Q: What does LAK ΔSCF on r2SCAN geometries give for an O atom (of a hydroxyl; neighbours Ga at 1.98 Å (which has 5 O), Zn at 2.04 Å (5 O), Ga at 2.26 Å (5 O); H at 0.967 Å; 0.97 Å from the defect) at interstitial H (charge +1; as a hydroxyl; nearest metals Zn at 2.4 Å, Ga at 2.6 Å, Ga at 2.6 Å, In at 3.1 Å and Zn at 3.2 Å) in a-InGaZnO₄ (low density, 5.53 g/cc) (remark: a learned potential made the glass; without the cell's charged background, about 0.2 eV higher per unit of positive charge)?
A: The O 1s BE shift vs. mean O BE of the defect-free film is 1.90 eV.